{"compound": "HfLi2K2Se4", "space_group": "C2/m, #12", "method": "DFT-r2SCAN", "formation energy [eV per atom]": -1.53}
{"compound": "Ir2Co2NiAl5", "system": "(110) film, about 8 Å thick ({101} on the underlying tetragonal axes), with Ag for the outermost Al", "method": "DFT (LDA)", "density of states within about 0.2 eV of the Fermi level [states/eV per atom]": 0.620, "spin polarisation near the Fermi level [%]": -19.77, "largest spin moment on one atom [μB]": 0.954}